First-principles data

DFT (r2SCAN) predicts that Zn substituting for Al at the coincidence interface of Al-terminated θ-CuAl2(001) with TiN(001) (substituting for Al 1.0 Å from the interface plane, one solute atom per 0.72 nm², matched at 1:4 surface cells, rotated by 0°, TiN strained by 0.3% and 0.3%) (remark: not checked against measurements; an idealized interface, with no sites tried inside the TiN) has a segregation energy relative to a substitutional site in bulk CuAl2 (negative = favorable segregation) of -0.04 eV. DFT (r2SCAN) predicts that a Ga atom (bonded to 4 O; 2.92 Å from the defect) at an O vacancy holding two H (charge 0; as two H on metals; the missing O was bonded to 3 Ga; nearest metals Ga at 1.7 Å, Ga at 1.9 Å, Ga at 2.0 Å, Ga at 3.2 Å and Zn at 3.2 Å) in amorphous gallium-zinc oxide (5:1 Ga:Zn) (remark: not checked against measurements; a learned potential made the glass; includes a lasting rearrangement of the glass; with the core hole its sign may differ) has a Ga 1s binding energy shift without final-state effects, relative to the Ga average in the defect-free film of -0.12 eV and a defect-induced initial-state shift in the Ga 1s binding energy of the same atom of 0.12 eV. r²SCAN+rVV10 gives the reaction Si-O + H2 → Si-H + H-O of one molecule with one Si-O bond in low-density amorphous form of SiO2 (at the transition state of one 1.64-Å bond, selected as giving a low product energy, whose attacked Si carries 4 O and whose leaving O carries 2 Si set at 134° to the bond) (remark: the glass is a bond-switching model) a QTAIM charge of the attacked Si center of 3.22 e, an atoms-in-molecules (AIM) net charge of the leaving oxygen of -1.52 e, a Bader charge of the molecule-derived attacking H of -0.54 e and a partial charge (Bader) on the transferred H of 0.49 e. DFT (r2SCAN) predicts that C on N's site next to a vacancy of N in Si2N2O (Cmc21) (in the lowest form on its migration path) (remark: a rival form or path lies close; not checked against measurements) has an Ω_rel at q = 0 of 1.8 Å^3. harmonic transition-state theory on RPBE//rev-vdW-DF2 gives the reaction ZrCp2Cl2* + H* → ZrCp2Cl* + HCl* on Si-terminated ZrSi2(021) (axes c < a < b) (remark: a lower path, on which other bonds change too, may exist; the barrier may be far too high, as the path may not begin at the reactant's lowest pose) a log10(kf/s⁻¹) at 200 °C, per site at unit coverages of -4.1, a log10(kf/s⁻¹) at 300 °C, per site at unit coverages of -1.1, a log10(kf/s⁻¹) at 400 °C, per site at unit coverages of 1.1 and a lg(k_rev/s⁻¹) at 300 °C, site-normalised, unit coverages of 9.7. r²SCAN+rVV10 predicts that the band of the N-H stretch of hydrogen-bonded NH2 bonded to Si (the higher in wavenumber of 2 such; one mode per cell) at the reacting site after the step N-HfCl(NH2)2* + NH3 → N-Hf(NH2)3* + HCl (earlier: HfCl4 binds at N-H and loses Cl as HCl, then NH3 replaces the grafted group's Cl with NH2, releasing HCl (twice)) on β-phase Si3N4 (0001) surface with areal densities of 6.0 NH2/nm² and 6.0 NH/nm² (1.5 nm² surface cell) (remark: such values missed their lab check in r2SCAN+rVV10; the product may have lower forms) has a ν̃_harm of 3338 cm⁻¹ and a harmonic frequency of the deuterated isotopologue (D replacing H) of 2426 cm⁻¹. r²SCAN+rVV10 gives the reaction Cr* + 3 F* + Al(CH3)3(g) → Cr vacancy + CrF2(CH3)(g) + AlF(CH3)2(g) at a top Cr atom (originally bonded to 5 F) on CrF3(01-12) surface at its five-coordinated site (1.27 nm² supercell) (remark: this method missed its lab check on which materials etch; includes a rearrangement of the surface) an overall energy of reaction per atom etched of 5.52 eV. r²SCAN+rVV10 predicts that (Zn, Ti)-codoped w-AlN with Zn on 16.7% and Ti on 16.7% of cation sites (film orientation (0001), biaxial strain +3%, one Al32Zn8Ti8N48 SQS, switching path: uniform, via layered hexagonal) (remark: not checked against measurements) has an energy barrier for polarization reversal of 142.1 meV per formula unit, a ΔE between final and initial polarization states, E_final − E_initial, with dopants kept on their original sites of -2.5 meV per formula unit and a half the switched polarization along c of 113.0 μC/cm2. r²SCAN on r²SCAN+rVV10 geometries gives an O atom (in C4H13N2OZr; bonded to H and Zr; accepting an H bond from O) of the adsorbed product of the step O-Zr(NMe2)3* + H2O → O-Zr(NMe2)2(OH)* + HNMe2 (earlier: Zr(NMe2)4 binds at O-H and loses NMe2 as HNMe2) on a-InGaZnO4 functionalized with OH at 6.9 groups/nm² (surface coverage 0.86 nm⁻²) (remark: one small patch, and a learned potential made the glass; the surface is metastable, as it has a lower form; the product may have lower forms) a ground-state Bader charge of O of -1.32 e, a Bader charge on O in the core-hole state, including the charge of the hole of -0.98 e and a change in adsorbate Bader electron population from the ground state to the core-hole state (overestimates electron transfer) of 0.18. rev-vdW-DF2//r²SCAN+rVV10 predicts that a neutral Pb atom on Ge's site in Cl-covered Ge(110) (1.36 nm² cell) (remark: r2SCAN+rVV10 missed its lab check; includes the strain of a crowded layer) has a ΔE_seg from layer 6 to the surface layer, negative when the atom prefers the surface layer of -0.12 eV, a segregation energy, 6th atomic layer → 2nd atomic layer (negative = favourable) of -0.22 eV, a ΔE_seg(L6→L3), negative for favourable segregation of -0.10 eV and an E_seg, 6th → 4th layer (negative if favorable) of -0.06 eV. rev-vdW-DF2 gives the TiBr4 adsorbate on the aluminum-terminated (110) face of Al3Ti already covered by 17.1 additional aluminum atoms per square nanometer (supercell area of 1.4 nm²) (remark: this method missed its lab check on clean surfaces) a ΔE_ads (negative for stable adsorption) of -0.68 eV. ωB97X-D3(BJ) predicts that the gas-phase reaction SiH2ClCH3 + H2 → SiH3Cl + CH4 has a reacting Si-C bond length in reactant 1 of 1.86 Å, a Mayer bond order of the first reactant's reacting silicon–carbon bond of 1.13, a Hirshfeld atomic charge on silicon in reactant 1 of 0.35 e, a second-reactant H-H bond length for the bond that reacts of 0.76 Å and a bond order (Mayer) of the second reactant's H-H bond involved in the reaction of 1.00.